DFT results

Formula  Symmetry  Functional  Energy of formation [eV/atom]
Ge2V  No. 70  RPA@r²SCAN  -0.14